Computed values

SiMe3Cl adsorbed on α-cristobalite SiO2(101) with 4.9 Si-CH3 per nm² (adsorbed as the whole molecule, 0.61 per square nanometre) was studied in r2SCAN+rVV10, where its smallest interatomic distance between non-bonded adsorbate Cl and surface H atoms equals 2.84 Å. Within r2SCAN+rVV10, Si2Cl6 on 4H-polytype SiC(0001) whose top Si atoms each carry one OH (adsorbed as the whole molecule, 1.02 per square nanometre) (remark: an idealized termination) is found to have a smallest interatomic distance between non-bonded adsorbate Cl and surface H atoms of 2.65 Å, a largest change in Si–Si bond distance upon adsorption of 0.031 Å and a largest change in d(Si–Cl) from the free to the adsorbed molecule of 0.002 Å. Within r2SCAN+rVV10, PCl3 adsorbed on TiN(111) terminated by a NH monolayer that continues the N sublattice (adsorbed as the whole molecule, 1.08 per square nanometre) (remark: an idealized termination) is found to have a smallest interatomic distance between non-bonded adsorbate Cl and surface H atoms of 2.75 Å and a largest change in d(P–Cl) from the free to the adsorbed molecule of 0.012 Å. Within r2SCAN+rVV10, SiCl4 adsorbed on AlN(0001), with NH2 on three in four of the top Al atoms and NH3 on the rest (coverage 1.00 per nm², intact) (remark: the slab has an unscreened polarization field; at best metastable, as a reacted form is lower in r2SCAN+rVV10) is found to have a smallest interatomic distance between non-bonded adsorbate Cl and surface H atoms of 2.86 Å and a largest change in d(Si–Cl) from the free to the adsorbed molecule of 0.005 Å. SiCl4/a-Si2N2O (surface groups per nm²: 1.7 NH2, 3.4 OH, 3.4 NH) (adsorbed as the whole molecule, 0.85 per square nanometre) was studied in r2SCAN+rVV10 (remark: one small patch, and a learned potential made the glass; the surface is metastable, as it has a lower form), where its smallest interatomic distance between non-bonded adsorbate Cl and surface H atoms equals 2.72 Å and its largest change in d(Si–Cl) from the free to the adsorbed molecule equals 0.014 Å. BCl3 on dimer-reconstructed diamond(100) (2×1) with a single H on each dimer atom (adsorbed as the whole molecule, 0.99 per square nanometre) was studied in r2SCAN+rVV10, where its smallest interatomic distance between non-bonded adsorbate Cl and surface H atoms equals 2.92 Å and its largest change in d(B–Cl) from the free to the adsorbed molecule equals 0.003 Å. Within r2SCAN+rVV10, SiMe2Cl2 adsorbed on Si0.5Ge0.5(100)-(2×1), with one H on each dimer atom (adsorbed as the whole molecule, 0.82 per square nanometre) (remark: one random arrangement of the alloy) is found to have a smallest interatomic distance between non-bonded adsorbate Cl and surface H atoms of 2.96 Å. Within r2SCAN+rVV10, WCl6 on hydroxylated α-Al2O3(0001) with 15.3 bridging OH per nm² (adsorbed as the whole molecule, 0.73 per square nanometre) (remark: the gap nearly closes, so it's sensitive to the cell and method) is found to have a smallest interatomic distance between non-bonded adsorbate Cl and surface H atoms of 2.62 Å and a largest change in d(W–Cl) from the free to the adsorbed molecule of 0.013 Å.